Computed values

LiPt3Sn2 (space group P-3m1)
functional: phonons alone in r2SCAN, at 300 K
mean free path of electrons at 300 K in r2SCAN: 12.9 nm

ScCu₂Si₂ (space group I4/mmm)
functional: phonons alone in r2SCAN, at 300 K
mean free path of electrons at 300 K in r2SCAN: 19.4 nm

TiNbH₄ (space group P4/mmm)
functional: phonons alone in r2SCAN, at 300 K
mean free path of electrons at 300 K in r2SCAN: 5.1 nm

B33 HfPt (space group Cmcm)
functional: phonons alone in r2SCAN, at 300 K
mean free path of electrons at 300 K in r2SCAN: 9.6 nm

CaNi3Zn2 (space group P6/mmm)
functional: phonons alone in r2SCAN, at 300 K
mean free path of electrons at 300 K in r2SCAN: 10.7 nm

NbPSe (space group Immm)
functional: phonons alone in r2SCAN, at 300 K
mean free path of electrons at 300 K in r2SCAN: 4.7 nm

BaInSn (space group P6₃mc)
functional: phonons alone in r2SCAN, at 300 K
mean free path of electrons at 300 K in r2SCAN: 4.8 nm

CsRhSb (space group P4/nmm)
functional: phonons alone in r2SCAN, at 300 K
mean free path of electrons at 300 K in r2SCAN: 8.5 nm

Ta₂AuC (space group P6₃/mmc)
functional: phonons alone in r2SCAN, at 300 K
mean free path of electrons at 300 K in r2SCAN: 5.8 nm

Nb3Re (space group P4/mmm)
functional: phonons alone in r2SCAN, at 300 K
mean free path of electrons at 300 K in r2SCAN: 12.5 nm

Hf₂TcIr (space group Fm3̄m)
functional: phonons alone in r2SCAN, at 300 K
mean free path of electrons at 300 K in r2SCAN: 55.0 nm

Mg2RhPd (space group Fm-3m)
functional: phonons alone in r2SCAN, at 300 K
mean free path of electrons at 300 K in r2SCAN: 39.5 nm

CuBeSi (space group P4/nmm)
functional: phonons alone in r2SCAN, at 300 K
mean free path of electrons at 300 K in r2SCAN: 11.6 nm

HfAl₂ (space group Cmmm)
functional: phonons alone in r2SCAN, at 300 K
mean free path of electrons at 300 K in r2SCAN: 14.4 nm

BaNi2P2 (space group I4/mmm)
functional: phonons alone in r2SCAN, at 300 K
mean free path of electrons at 300 K in r2SCAN: 3.5 nm

OsIr₃Al₄ (space group Im3̄m)
functional: phonons alone in r2SCAN, at 300 K
mean free path of electrons at 300 K in r2SCAN: 90.1 nm

ZrTcSb (space group I4/mmm)
functional: phonons alone in r2SCAN, at 300 K
mean free path of electrons at 300 K in r2SCAN: 3.5 nm

Sr2RhH4 (space group I4/mmm)
functional: phonons alone in r2SCAN, at 300 K
mean free path of electrons at 300 K in r2SCAN: 11.2 nm

SrCaPd2H4 (space group P4mm)
functional: phonons alone in r2SCAN, at 300 K
mean free path of electrons at 300 K in r2SCAN: 26.2 nm

NbAl₂B₆ (space group P6/mmm)
functional: phonons alone in r2SCAN, at 300 K
mean free path of electrons at 300 K in r2SCAN: 21.9 nm

ScAgH (space group P4/nmm)
functional: phonons alone in r2SCAN, at 300 K
mean free path of electrons at 300 K in r2SCAN: 10.3 nm

Li₅TiB₄ (space group R3̄m)
functional: phonons alone in r2SCAN, at 300 K
mean free path of electrons at 300 K in r2SCAN: 17.3 nm

Sc2TcCu (space group P4/mmm)
functional: phonons alone in r2SCAN, at 300 K
mean free path of electrons at 300 K in r2SCAN: 7.3 nm

PrPd₂Al₃ (space group P6/mmm)
functional: phonons alone in r2SCAN, at 300 K
mean free path of electrons at 300 K in r2SCAN: 9.3 nm

Li3B2 (space group P63/mmc)
functional: phonons alone in r2SCAN, at 300 K
mean free path of electrons at 300 K in r2SCAN: 13.9 nm

Y₄As₃Se (space group Pm3̄m)
functional: phonons alone in r2SCAN, at 300 K
mean free path of electrons at 300 K in r2SCAN: 14.3 nm

CrB-type tantalum monoboride
functional: phonons alone in r2SCAN, at 300 K
mean free path of electrons at 300 K in r2SCAN: 17.7 nm

RaSn₃ (space group P6₃/mmc)
functional: phonons alone in r2SCAN, at 300 K
mean free path of electrons at 300 K in r2SCAN: 4.1 nm

LiZn₂Al (space group P6̄m2)
functional: phonons alone in r2SCAN, at 300 K
mean free path of electrons at 300 K in r2SCAN: 9.3 nm

NbNiB (space group Cmcm)
functional: phonons alone in r2SCAN, at 300 K
mean free path of electrons at 300 K in r2SCAN: 7.0 nm

NaCaPd₂H₄ (space group P4/mmm)
functional: phonons alone in r2SCAN, at 300 K
mean free path of electrons at 300 K in r2SCAN: 28.6 nm

Zr₂N (space group P4₂/mnm)
functional: phonons alone in r2SCAN, at 300 K
mean free path of electrons at 300 K in r2SCAN: 5.8 nm